DFT results

Within LAK on r2SCAN geometries, an H atom (neighbours In at 1.78 Å (which has 5 O), Ga at 2.05 Å (4 O), In at 2.30 Å (4 O); nearest O at 2.34 and 2.40 Å) at interstitial H (charge -1; as H on metal; nearest metals In at 1.8 Å, Ga at 2.1 Å, In at 2.3 Å, Ga at 3.3 Å and In at 3.4 Å) in amorphous In-Ga oxide (In:Ga = 1:1) (remark: such values missed their lab check, which had only other elements; a learned potential made the glass; usually not the lowest form at this charge) is found to have a quadrupole coupling C_Q of ²H of 0.060 MHz and a field-gradient asymmetry η of 0.36.

Within harmonic transition-state theory on rev-vdW-DF2, the reaction MoH2Cp2* → MoHCp2* + H* on Mo/N-terminated β-Mo2N(001) (remark: this method missed its lab check on barriers; it probably has a faster way to split) is found to have a log10 of the forward rate constant in s⁻¹ (200 °C) of 9.0, a log10 of the forward rate constant in s⁻¹ (300 °C) of 9.7, a log10 of the forward rate constant in s⁻¹ (400 °C) of 10.3, a log10 of the backward rate constant in s⁻¹ (300 °C, per site at unit coverages) of 10.5 and a log10 of the reaction probability per collision from the gas (300 °C) of 0.0.